Simulation summary

[HISS] tetragonal TiAu2 (I4/mmm), (101) surface plane, 9.5 Å film (remark: doubtful): work function Φ = 4.71 eV
[r2SCAN+SOC] rhombohedral Ag6Al (R-3), (11-20) surface plane, 3.8 Å film: work function Φ = 4.34 eV